Computed values

Compound & Space group & System & Method & Remark & Result \\
\hline
Sr5Ag2 & C2/c & - & DFT-r2SCAN & - & shear modulus 7 GPa; modulus of elasticity 18 GPa \\
ordered Hf$_{0.5}$Zr$_{0.5}$Rh & Cmcm & - & r²SCAN, at 300 K with vibrations & - & equilibrium volume at 300 K (r2SCAN + phonons) 17.95 Å³/atom \\
(112) AgNaPd$_{2}$ surface & I4/mmm & - & DFT-r2SCAN & - & E$_{surf}$ 1.0 J m-2 \\
NpSe2Br2 & P-1 & - & r²SCAN+rVV10 & - & formation energy from the elements -1.3 eV/atom \\
ordered Cd$_{0.25}$Zn$_{0.75}$S & P$\bar{4}$3m & bands: hse06, direction: fastest, kelvin: 300, field: 100, length: 50 & ensemble Monte Carlo (on r²SCAN's valleys corrected by HSE06) & - & average electron velocity over the first 50 nm at 100 kV/cm 2.18 10⁷ cm/s; electron mobility parallel to the electric field (Monte Carlo) 500 cm²/Vs \\
GeNp$_{2}$Ru$_{3}$ & R$\bar{3}$m & - & DFT-r2SCAN & - & average energy of a set of vacancies 1.73 eV \\
Au$_{3}$In$_{4}$K & P4/mmm & - & DFT-r2SCAN & - & incompressibility 54 GPa \\
ZrTaC2 & R-3m & (10-14) surface & PET-MAD, on structures that it relaxed and DFT didn't & on (10−14), O next to Zr, H to C and Zr & ΔE‡(H$_{2}$O* dissociation, MLIP//MLIP) 0.37 eV; E$_{TS}$ for H$_{2}$O dissociation (relaxed and evaluated with an ML potential) -0.39 eV \\